First-principles data

Crystal; Case; Method; Result
wurtzite-structure AlN containing 4.17 at.% beryllium and 4.17 at.% titanium relative to total cations; σ = 0, single SQS configuration, Al44Be2Ti2N48; r2SCAN+rVV10; "mean Bader charge of Al 2.50 e; mean Bader charge of Be 1.73 e; mean Bader charge of Ti 2.05 e; mean Bader charge of N -2.45 e"
rock salt Al0.75Sc0.25N with Be on 8.33% of the cation sites and O on 8.33% of the anion sites; stress-free, one quasi-random Al32Sc12Be4N44O4 cell; r2SCAN+rVV10; "mean Bader charge of Al 2.53 e; mean Bader charge of Sc 1.91 e; mean Bader charge of Be 1.73 e; mean Bader charge of N -2.37 e; mean Bader charge of O -1.62 e"
B1-phase AlN with In occupying 8.33% and Lu occupying 8.33% of cation sites; σ = 0, single SQS configuration, Al40In4Lu4N48; r2SCAN+rVV10; "mean Bader charge of Al 2.53 e; mean Bader charge of Lu 1.95 e; mean Bader charge of In 1.71 e; mean Bader charge of N -2.41 e"
AlN with dual cation substitution by Mg (12.5%) and Ge (12.5%) in the layered-hexagonal (h-BN-type) phase, layers held planar; σ = 0, single SQS configuration, Al36Mg6Ge6N48; r2SCAN+rVV10; "mean Bader charge of Al 2.52 e; mean Bader charge of Ge 2.14 e; mean Bader charge of Mg 1.71 e; mean Bader charge of N -2.37 e"
aluminum- and chlorine-doped tetragonal ZrO2 (space group P42/nmc) with Al on 6.25% of the cation sites and Cl on 3.12% of the anion sites; σ = 0, single SQS configuration, Zr30Al2O62Cl2; r2SCAN+rVV10; "mean Bader charge of Al 2.57 e; mean Bader charge of Zr 2.69 e; mean Bader charge of O -1.36 e; mean Bader charge of Cl -0.75 e"
B1-phase AlN with Mg occupying 25% and V occupying 12.5% of cation sites; σ = 0, single SQS configuration, Al30Mg12V6N48; r2SCAN+rVV10; "mean Bader charge of Al 2.53 e; mean Bader charge of V 2.02 e; mean Bader charge of Mg 1.71 e; mean Bader charge of N -2.26 e"
AlN with dual cation substitution by Li (8.33%) and Ta (8.33%) in the layered-hexagonal (h-BN-type) phase, layers held planar; σ = 0, single SQS configuration, Al40Li4Ta4N48; r2SCAN+rVV10; "mean Bader charge of Al 2.52 e; mean Bader charge of Li 0.87 e; mean Bader charge of Ta 2.57 e; mean Bader charge of N -2.39 e"
layered hexagonal (held flat) AlN with Sr on 8.33% of the cation sites and Hf on 8.33% of the cation sites; stress-free, one quasi-random Al40Sr4Hf4N48 cell; r2SCAN+rVV10; "mean Bader charge of Al 2.51 e; mean Bader charge of Sr 1.38 e; mean Bader charge of Hf 2.37 e; mean Bader charge of N -2.40 e"
layered hexagonal (held flat) AlN with Be on 8.33% of the cation sites and Sn on 8.33% of the cation sites; stress-free, one quasi-random Al40Be4Sn4N48 cell; r2SCAN+rVV10; "mean Bader charge of Al 2.52 e; mean Bader charge of Be 1.75 e; mean Bader charge of Sn 2.20 e; mean Bader charge of N -2.43 e"
polar o-HfO2 with 12.5% of the cations replaced by Al and 3.12% of the O sites left vacant as compensation; in-plane cell vectors of the polar phase's (001) plane scaled by 0% biaxial strain, own orientation of lowest energy, one special quasi-random Hf28Al4O62 cell; r2SCAN+rVV10; "mean Bader charge of Al 2.59 e; mean Bader charge of Hf 2.72 e; mean Bader charge of O -1.40 e"
NaCl-type AlN with beryllium substituting for 18.8% of the cations and charge-balancing vacancies at 6.25% of the nitrogen positions; σ = 0, single SQS configuration, Al39Be9N45; r2SCAN+rVV10; "mean Bader charge of Al 2.53 e; mean Bader charge of Be 1.74 e; mean Bader charge of N -2.54 e"
rock salt Al0.75Sc0.25N with C on 4.17% of the anion sites and O on 4.17% of the anion sites; σ = 0, single SQS configuration, Al36Sc12C2N44O2; r2SCAN+rVV10; "mean Bader charge of Al 2.53 e; mean Bader charge of Sc 1.89 e; mean Bader charge of N -2.38 e; mean Bader charge of C -2.75 e; mean Bader charge of O -1.62 e"